With vdW-DF3-opt1, we obtain for ZrTeHBr (space group R3m) a calculated band gap of 1.36 eV.